Calculated properties

We ran r²SCAN with semicore states on a Zn atom (bonded to 4 O at 1.94 to 2.09 Å) in a-InGaZnO (In:Ga:Zn = 2:1:3) (defect-free, quenched sample 6) (remark: such values missed their lab check; a learned potential made the glass) and found that its ⁶⁷Zn NMR quadrupolar coupling parameter C_Q is -13.1 MHz.
We ran HSE06 on r²SCAN geometries on a Zn atom (bonded to 4 O; 2.60 Å from the defect) at an O vacancy holding two H (charge 0; as two H on metals; the missing O was bonded to 1 In and 3 Zn; nearest metals Zn at 1.8 Å, In at 1.8 Å, Zn at 2.2 Å, Zn at 2.7 Å and In at 3.2 Å) in amorphous indium zinc oxide with an atomic In:Zn ratio of 1:2 (remark: such values missed their lab check; a learned potential made the glass) and found that its ⁶⁷Zn NMR quadrupolar coupling parameter C_Q is -14.9 MHz.